First-principles data

| Formula | Space group | System | Functional | Remark | Result |
|---|---|---|---|---|---|
| LaAlO₃ | P3m1 | in the unit cell of LaScO₃ | DFT (PBE) | - | mean distance to the closest neighbouring atom 2.079 Å; mean Al-site bond distance (CN = 4) 2.047 Å |
| TlGaTi₂S₆ | Pmm2 | (001) biaxial strain, ε_∥ = +1.6%, ε_⊥ = 0 | DFT (PBEsol) | doubtful | mean distance to the closest neighbouring atom 2.336 Å; minimum first-shell coordination distance d_min of Ti 2.128 Å; maximum distance from Ti to its first-shell neighbors 2.604 Å |
| Cs₃ZnBr₅ | I4/mcm | (001) biaxial strain, ε_∥ = -4.5%, ε_⊥ = 0 | DFT (r2SCAN) | - | mean distance to the closest neighbouring atom 2.919 Å; minimum first-shell coordination distance d_min of Br 2.397 Å; maximum distance from Br to its first-shell neighbors 3.807 Å |
| TiTaC | Imma | +2.25% biaxial strain in the (001) plane, other dimensions held | DFT (PBEsol) | - | mean distance to the closest neighbouring atom 2.127 Å; minimum first-shell coordination distance d_min of Ti 2.131 Å; maximum distance from Ti to its first-shell neighbors 2.158 Å |
| FeAg | P4/mmm | in the unit cell of FePt | DFT (PBE) | - | mean distance to the closest neighbouring atom 2.695 Å; mean Ag-site bond distance (CN = 12) 2.705 Å |
| LiAlTaP3 | Ama2 | +3% shear strain between [001] and [010] | DFT (PBEsol) | - | mean distance to the closest neighbouring atom 2.386 Å; minimum first-shell coordination distance d_min of Li 2.493 Å; maximum distance from Li to its first-shell neighbors 2.584 Å |
| In₃AlN₄ | C2/m | +2% strain along the [010] axis, no transverse cell relaxation | DFT (PBE) | - | mean distance to the closest neighbouring atom 2.208 Å; minimum first-shell coordination distance d_min of In 2.272 Å; maximum distance from In to its first-shell neighbors 2.466 Å |
| InGaSSe | - | sheet, +1.2% uniaxial strain in its plane, at right angles to a shortest lattice vector | DFT (PBE) | - | mean distance to the closest neighbouring atom 2.532 Å; z_max − z_min of the atomic positions 5.030 Å; minimum first-shell coordination distance d_min of S 2.438 Å; maximum distance from S to its first-shell neighbors 2.452 Å; resulting in-plane strain in the transverse direction -0.270 % |